First-principles data

Q: What does HSE06 give for the complex formed by lutetium substituting for hafnium and the oxygen vacancy in monoclinic HfO2 in P2_1/c, no. 14 (charge 0, spin 1/2, on the O site with 3 Hf at a mean 2.08 Å, about C1 symmetry, nucleus: O with 2 Hf at 2.02 to 2.04 Å and 1 Lu at 2.21 Å, 3.67 Å from the atom with the most spin)?
A: The principal ¹⁷O hyperfine value (smallest in size) is -6.18 MHz, the principal ¹⁷O hyperfine value (middle in size) is -6.36 MHz, the principal ¹⁷O hyperfine value (largest in size) is -12.7 MHz and the core-polarization part of the isotropic ¹⁷O hyperfine coupling is 1.54 MHz.

Q: What does HSE06 give for rhodium substituting for aluminum in corundum (Al2O3) (charge -3, spin 1/2, about C1 symmetry, nucleus: O with 3 Al at 1.77 to 1.87 Å and 1 Rh at 2.06 Å, 2.06 Å from the atom with the most spin) (remark: this charge is never the stable one)?
A: The principal ¹⁷O hyperfine value (smallest in size) is 0.96 MHz, the principal ¹⁷O hyperfine value (middle in size) is 2.32 MHz, the principal ¹⁷O hyperfine value (largest in size) is -11.2 MHz and the core-polarization part of the isotropic ¹⁷O hyperfine coupling is 1.95 MHz.

Q: What does HSE06 give for chromium substituting for hafnium in ZrHfO4 in Pc, no. 7 (polar orthorhombic phase, Hf and Zr in alternate (001) planes, charge -2, spin 2, about C1 symmetry, nucleus: O with 1 Hf at 2.01 Å, 1 Cr at 2.09 Å and 1 Zr at 2.11 Å, 2.09 Å from the atom with the most spin)?
A: The principal ¹⁷O hyperfine value (smallest in size) is 1.08 MHz, the principal ¹⁷O hyperfine value (middle in size) is 1.46 MHz, the principal ¹⁷O hyperfine value (largest in size) is 2.33 MHz and the core-polarization part of the isotropic ¹⁷O hyperfine coupling is -0.19 MHz.

Q: What does HSE06 give for gold substituting for zirconium in monoclinic ZrO2 in P2_1/c, no. 14 (charge 0, spin 1/2, about C1 symmetry, nucleus: O with 1 Au at 1.98 Å and 2 Zr at 2.11 to 2.16 Å, 2.78 Å from the atom with the most spin) (remark: this charge is never the stable one)?
A: The principal ¹⁷O hyperfine value (smallest in size) is -2.23 MHz, the principal ¹⁷O hyperfine value (middle in size) is -2.32 MHz, the principal ¹⁷O hyperfine value (largest in size) is -12.3 MHz and the core-polarization part of the isotropic ¹⁷O hyperfine coupling is 2.58 MHz.

Task: estimate the HSE06 result for B on Mg's site next to Na on Mg's site in MgO in Fm-3m (charge -1, spin 1/2, about Cs symmetry, nucleus: O with 5 Mg at 1.96 to 2.05 Å, 2.76 Å from the atom with the most spin).
Answer: principal ¹⁷O hyperfine value (smallest in size) -35.6 MHz, principal ¹⁷O hyperfine value (middle in size) -35.6 MHz, principal ¹⁷O hyperfine value (largest in size) -47.6 MHz and core-polarization part of the isotropic ¹⁷O hyperfine coupling 2.43 MHz

Task: estimate the HSE06 result for the complex formed by nitrogen substituting for oxygen and the yttrium vacancy in cubic Y2O3 in Ia-3, no. 206 (charge -3, spin 1/2, on the Y site with 6 O at a mean 2.28 Å, about C1 symmetry, nucleus: O with 3 Y at 2.13 to 2.23 Å, 3.25 Å from the atom with the most spin).
Answer: principal ¹⁷O hyperfine value (smallest in size) -0.42 MHz, principal ¹⁷O hyperfine value (middle in size) -0.69 MHz, principal ¹⁷O hyperfine value (largest in size) -6.63 MHz and core-polarization part of the isotropic ¹⁷O hyperfine coupling 1.63 MHz